DFT results

According to DFT-LDA, In2GaAsSb2 (Imm2) has an enthalpy of formation of -0.11 eV atom⁻¹.

At the DFT-LDA level, ceria (CeO2) (Fm-3m) (+1.5% strain applied along the [001] axis) shows a computed band gap E_g of 1.94 eV. In the lab, unstrained CeO2 (cubic, Fm-3m) shows a band gap of 3.2 eV.

According to DFT-LDA, Nb2Cu (P4/nmm) has a DOS within ~0.2 eV of E_F of 0.771 states/eV per atom.

According to r2SCAN+SOC, AuSiAs (R3m) (-1.5% strain applied along the [11-20] axis) has an energy difference ΔE with respect to the unstrained lattice of 1.686 meV atom⁻¹ and a σ (uniaxial, tension positive) of -1.616 GPa.

According to rev-vdW-DF2, Sn3Si5 (R3m) (pressurized to 4 GPa) has a DOS within ~0.2 eV of E_F of 0.026 states/eV per atom.

At the GGA-PBEsol level, NaYIn2Br6 (R3) (+3.6% [0001]/[11-20] shear strain) shows an energy difference ΔE with respect to the unstrained lattice of 0.848 meV atom⁻¹ and a τ of 0.223 GPa.

According to HSE06 hybrid DFT, TaPt (Pmma) has a Debye temperature from elastic constants of 287.9 K.

According to r2SCAN+SOC, PbTe2 (I4/mcm) has a computed band gap E_g of 0.00 eV.

According to GW (G0W0 from HSE06), CsCl-type cesium bromide (Pm-3m) has a computed min. direct gap of 7.122 eV. Experimentally, it has a band gap of 7.5 eV (mean value).

At the GGA-PBEsol level, RbLaS2 (R3m) shows a lowest Γ-point phonon frequency excluding acoustic modes (imaginary reported as negative) of 61.31 cm^-1, a mean κ_lat (T = 300 K) of 2.715 W m⁻¹ K⁻¹, a lattice thermal conductivity κ_⊥ (normal to c) at 300 K of 3.382 W m⁻¹ K⁻¹, a κ_L along the c axis at 300 K of 1.382 W m⁻¹ K⁻¹ and a directionally averaged lattice thermal conductivity at 300 K without isotope scattering of 2.729 W m⁻¹ K⁻¹.

At the r2SCAN meta-GGA level, Sr4Ga6O12Te (I-43m) shows a lowest Γ-point phonon frequency excluding acoustic modes (imaginary reported as negative) of -31.26 cm^-1.

According to RS-DDH, MgHgS2 (C2/m) has a computed band gap E_g of 2.88 eV.

At the GGA-PBEsol level, Ti3MoSi2 (Fmm2) (+2% strain applied along the [010] axis) shows an atomic volume of 14.9 Å³ per atom.

According to HSE06 hybrid DFT, Gd2O2Se (P-3m1) has a magnetization M of 2.80 μB per atom.

At the MACE-MPA-0 (machine-learned potential) level, MnGa2In6 (P-62m) (remark: doubtful: it relaxed to a cell whose proportions differ from the given one's by over 8%) shows a lowest Γ-point phonon frequency excluding acoustic modes (imaginary reported as negative) of 34.85 cm^-1.

At the r2SCAN meta-GGA level, CoRh2Pt (I-4m2) shows an atomic volume of 13.6 Å³ per atom.